Computed values

When Sr vacancy in SrThBr6 [Pmma] (in the growth that favours it most) is calculated with r2SCAN+rVV10 with HSE06 band edges, the defect formation energy at mid-gap is 1.43 eV.
When vanadium substituting for zirconium in wadeite (K2ZrSi3O9) is calculated with HSE, the donor level (0/1+) above Ev is 1.77 eV, the donor ionization energy (0/1+) is 4.91 eV, the acceptor ionization energy (1-/0) is 3.43 eV, the acceptor level (1-/0) below Ec is 3.25 eV, the double acceptor level (2-/1-) above Ev is 6.09 eV and the double acceptor level (2-/1-) below Ec is 0.59 eV.